HfO2: monoclinic HfO2 with 1 F, 1 La and 1 O added, and 1 Hf removed, in charge state −2, structure 161a0e | PBEsol | energy from the start: 0.00 eV
Si: the Si(001) surface with 2 Sn and 1 H added, structure 2405d4 | PBEsol | energy from the start: -0.04 eV
SiC: 4H-SiC with 2 C and 1 O added, and 1 Si removed, in charge state −1, structure c3d0d8 | PBEsol | energy from the start: -0.10 eV
ZrO2: monoclinic ZrO2 with 1 Nb added, and 1 O and 1 Zr removed, in charge state +1, structure 46653a | DFT-r2SCAN | energy from the start: -0.21 eV